First-principles data

Ta$_{4}$Mo, (001) thin film, about 8 Å thick ({100} on the underlying cubic axes), with Zr for the outermost Ta by PBEsol+DMFT -> largest lasting moment of a d shell in the paramagnet 0.093 μB, largest instantaneous moment of a d shell 1.696 μB, mass enhancement of the quasiparticles 1.011